formula  symmetry  system  method  remark  result
Ag2AlTe3  Cc  neutral Ag_Al, 36-atom host supercell, chemical potentials taken from the elemental phases  DFT-r2SCAN  doubtful: it includes the strain energy of another functional's geometry  formation enthalpy 1.98 eV
Sb2Te3  -  S_Te (3-fold site) in a sheet, substitution level 1/36  DFT-r2SCAN  doubtful  E_vac − E_VBM 5.17 eV
Hf2Zr2MoC5  R3m  -  DFT-HSE06  -  density of states within about 0.4 eV of the Fermi energy 0.163 states/eV per atom
Zr6PtPd  I4/mmm  -  DFT (LDA)  -  calculated VBM–CBM gap 0.00 eV